compound, case, method, remark, result
YF3(010) with one added YF3 unit, "reaction Y* + 3 F* + 2 Sn(acac)2(g) → YF(acac)2(g) + 2 SnF(acac)(g) at the added Y atom (originally bonded to 6 F), 1.66 nm² cell", RPBE//r²SCAN+rVV10, r2SCAN+rVV10 missed its lab check on which materials etch, overall reaction energy per atom removed 0.03 eV
dissociation of adsorbed N₂H₄ to adsorbed NH₂NH and H on Ir(111) with 1.9 preadsorbed acetylacetonate ligands per nm², "1.61 nm² cell, acac: acetylacetonate", r²SCAN+rVV10//rev-vdW-DF2, the same calculation in rev-vdW-DF2 missed its lab check on clean surfaces' barriers; any barrier to entering the layer is left out, E_TS relative to the gas-phase reactant -1.15 eV